1. Ca4IrRh2PtSi4 (Pm): TM (remark: doubtful: it includes the strain energy of another functional's geometry) energy of mixing from Ca2PtRhSi2 and Ca2IrRhSi2 in the P21/m structure -2.143 meV/atom